Computed values

At the DFT-PBE level, orthorhombic VCo₂NiSi₂(100) surface (Pmn2₁) (3.6 Å film) shows a surface energy of 2.2 J/m2.
According to MACE-MPA-0 (machine-learned potential), Ruddlesden-Popper Ba₂RuO₄(001) surface (6.8 Å film) has a surface energy of 0.3 J/m2.